Computed values

| Formula | Case | Theory | Remark | log10 of the uptake rate ratio of W(110) to Si3N4 at 150 °C | log10 of the uptake rate ratio of W(110) to Si3N4 at 250 °C | log10 of the uptake rate ratio of W(110) to Si3N4 at 350 °C |
|---|---|---|---|---|---|---|
| pristine W(110) compared with an amorphous Si3N4 surface carrying 4.3 NH2 and 4.3 NH groups per nm² | initial uptake of dicarbonyl(methylcyclopentadienyl)(nitrosyl)molybdenum after the inhibitor (dimethylamino)trimethylsilane (100 Pa; a full layer wherever it stays), 10 Pa precursor partial pressure | transition-state theory on r2SCAN+rVV10 (no better than guessing on published processes) | this method missed its lab check on sticking probabilities; first steps on ideal surfaces, not a film's selectivity; one patch of a glass that a learned potential made; the slab has a lower form; this approach missed its lab check on selectivity; uptake on W(110) is rough | 4.8 | 3.8 | 3.2 |